HSE06 run on SrErCuS3 in Cmcm, electrons finished: S at carrier concentration 1e+18 cm⁻³ and T = 900 K = -572 uV/K, S at carrier concentration 1e+19 cm⁻³ and T = 900 K = -375 uV/K, S at carrier concentration 1e+20 cm⁻³ and T = 900 K = -188 uV/K
r²SCAN run on half-Heusler CdLiAs finished: rms atomic displacement of lithium per Cartesian direction at 0 K = 0.098 Å, rms atomic displacement of cadmium per Cartesian direction at 0 K = 0.044 Å, rms atomic displacement of arsenic per Cartesian direction at 0 K = 0.043 Å
r²SCAN run on PbC4NH5S2 in P-1, triclinic finished: conduction-band Fröhlich electron–phonon coupling constant = 3.57, E_b (electron polaron) = 75 meV, hole Fröhlich coupling constant = 2.69, E_b (hole polaron) = 55 meV, effective mass of the hole polaron = 1.6 m₀, average energy of the polar longitudinal-optic modes = 20 meV
r2SCAN+U run on VTiLa2O6 in P2_1/c, monoclinic, evaluated at temperature T = 600 K finished: single-grain lattice thermal conductivity κ_l (a axis, 100 nm grain) = 2.1 W/mK, lattice thermal conductivity κ_L of an individual 100 nm crystallite along the b axis = 1.8 W/mK, c-axis κ_ph within one 100 nm crystallite = 2.1 W/mK
r2SCAN+rVV10 and PBEsol+U run on MnZn4Te5 in I-4, tetragonal finished: wavenumber of the highest-lying longitudinal polar phonon = 210 cm-1
HSE06+SOC run on strontium orthovanadate in R-3m, rhombohedral, valence-band holes finished: S at carrier concentration 1e+18 cm⁻³ and T = 900 K = 844 uV/K, S at carrier concentration 1e+19 cm⁻³ and T = 900 K = 645 uV/K, S at carrier concentration 1e+20 cm⁻³ and T = 900 K = 447 uV/K, S at carrier concentration 1e+21 cm⁻³ and T = 900 K = 248 uV/K
PBEsol run on Heusler GaMnCo2 finished: λ_ep (minority spin) = 0.043, transport EPC parameter in the minority spin channel = 0.042
r²SCAN run on Zr6CoCl15 in Im-3m, cubic finished: maximum phonon frequency = 345 cm-1, highest longitudinal-optic mode frequency at the Brillouin zone centre = 345 cm-1, ⟨ω_ph⟩ = 184 cm-1, Debye temperature Θ_D based on the mean phonon frequency ⟨ω⟩ = 352 K, maximum phonon gap = 22 cm-1, zero-point vibrational energy (ZPVE) = 34.2 meV atom⁻¹
r²SCAN run on NbCuO3 in P2_1/c, monoclinic finished: mean on-site interatomic force constant (IFC) for Cu = 84 N/m, mean on-site interatomic force constant (IFC) for Nb = 390 N/m, mean on-site interatomic force constant (IFC) for O = 190 N/m
r2SCAN and HSE06 run on Cr2MnSe2S2 in F-43m, cubic finished: longitudinal piezoelectric e constant maximised over direction = 0.02 C/m², maximum d_33 over all directions = 0.3 pC/N, maximum shear piezoelectric response d_shear = 0.4 pC/N, hydrostatic piezoelectric strain coefficient (magnitude) = 0.0 pC/N, largest longitudinal open-circuit electric field per unit uniaxial stress = 2.7 mV m/N, largest electromechanical coupling k_t² = 0.0 %
r2SCAN+rVV10 run on ordered HfSe1.5S0.5 in P-3m1, trigonal (remark: without LO-TO splitting) finished: highest phonon wavenumber at q = 0 (without LO–TO splitting) = 292 cm-1
r2SCAN+rVV10 and HSE06 run on PuSO7Te in P2_1/c, monoclinic finished: static dielectric constant κ = 12.4
r²SCAN run on Mo2GdCsO8 in P2/c, monoclinic (remark: without LO-TO splitting) finished: highest phonon wavenumber at q = 0 (without LO–TO splitting) = 969 cm-1
r²SCAN run on spodiosite-type Ca2PO4Cl finished: clamped-ion dielectric permittivity ε(∞) = 2.86, ionic dielectric constant = 5.78, refractive index = 1.69, birefringence δ = 0.019, sub-bandgap reflectance = 0.066, α_e = 10.6 Å³ per formula unit [experiment: refractive index 1.67 (at 589 nm, greatest principal value)]
r²SCAN run on IrMgBa2O6 in Fm-3m, cubic finished: phonon free energy F_ph(50 K) = 59 meV atom⁻¹, phonon free energy F_ph(100 K) = 57 meV atom⁻¹, phonon free energy F_ph(200 K) = 46 meV atom⁻¹, phonon free energy F_ph(298 K) = 27 meV atom⁻¹, phonon free energy F_ph(600 K) = -68 meV atom⁻¹, phonon free energy F_ph(1000 K) = -251 meV atom⁻¹
r2SCAN+rVV10 and r2SCAN run on niobium oxide tribromide in P-42_1m, tetragonal finished: frequency of the strongest IR mode = 619 cm-1, intensity of the strongest IR band = 3362 km/mol, infrared intensity sum = 4154 km/mol, wavenumber of the highest-lying longitudinal polar phonon = 820 cm-1